optB88-vdW//rev-vdW-DF2 predicts that CH$_{3}$N(CH$_{2}$)CH$_{3}$(ads) on W(110) (remark: the same calculation in rev-vdW-DF2 missed its lab check) has a formation energy taking CH$_{4}$(g), NH$_{3}$(g) and H$_{2}$(g) as reference states of 1.32 eV.
r²SCAN predicts that Si-terminated fluorite NiSi2(111) with one surface Ni vacancy per cell (termination with the outermost layer 0.78 Å above the (Ni) layer beneath it, 151 Å² surface supercell) (remark: not checked against measurements) has a share of surface-reflected electrons that conserve k∥ of 0.88 and an interband reflection probability of electrons of 0.25.